First-principles data

crystal & symmetry & case & theory & remark & result \\
\hline
ordered Sn$_{0.5}$Si$_{0.5}$C & P6$_{3}$mc & - & LDA & - & hole mass (harmonic mean over directions) 0.511 m_e \\
Sn3SiGe5C9 & P31m & -1% biaxial strain in the (0001) plane & HSE06@PBE & - & calculated smallest direct gap 2.708 eV \\
ordered Mg$_{0.5}$Zn$_{0.5}$O & Pmc2$_{1}$ & - & LDA & doubtful: it includes the strain energy of another functional's geometry & energy relative to the P3m1 order -1.361 meV/atom \\
Ru$_{2}$MoTi & P4/mmm & - & PBE & - & formation energy -0.28 eV per atom \\
SnSi$_{6}$C$_{7}$ & R3m & - & PET-OMat-S (machine-learned potential) & - & shear modulus (Hill average) 149.0 GPa; Young's modulus (Hill average) 352.9 GPa; elastic constant C11 402.0 GPa; elastic constant C12 85.52 GPa; elastic constant C13 58.21 GPa; elastic constant C33 469.4 GPa \\
PbRu$_{2}$Si & P2$_{1}$ & - & PBEsol & - & mean distance from the Pb site to its 13 nearest neighbours 2.938 Å \\
SrZrN2 & R-3m & - & BLYP & - & volume 15.3 Å³ per atom \\
Hf$_{3}$Na$_{2}$Cl$_{8}$ & R3m & (11-20) biaxial strain, ε = +4.5% & PBE0@PBE & - & calculated band gap 1.51 eV \\
α-selenium monobromide & - & under an applied pressure of 6 GPa & HSE06@PBE & - & calculated smallest direct gap 1.814 eV \\
CoAg & P-6m2 & - & PBE & - & density of states within about 0.2 eV of the Fermi level 1.028 states/eV per atom; mean Fermi velocity 3.308 10⁵ m/s; spin polarisation near the Fermi level -70.27 %; largest spin moment on one atom 1.758 μB \\
Al$_{2}$BiLaO$_{6}$ & I-42m & uniaxially strained by -1% along [001] & r2SCAN & - & volume 10.8 Å³ per atom \\
Pb$_{4}$C$_{3}$Ge & P3m1 & - & r2SCAN+rVV10 & doubtful: it includes the strain energy of another functional's geometry & formation energy 1.24 eV per atom \\
cubic strontium hafnate & Pm-3m & - & PET-MAD-S 1.6 (machine-learned potential) & without LO-TO splitting & highest zone-center phonon frequency 588 cm⁻¹ \\
AuCdSb & P4/nmm & - & MACE-MPA-0 (machine-learned potential) & without LO-TO splitting & highest zone-center phonon frequency 137 cm⁻¹ \\
CuIn$_{2}$ & I4/mmm & - & PBE & - & volume 21.1 Å³ per atom \\
In$_{6}$TeS$_{5}$ & - & two-dimensional structure, uniaxial strain of +0.75% parallel to the shortest primitive vector & PBEsol & doubtful & hole mass (harmonic mean over directions) 2.751 m_e \\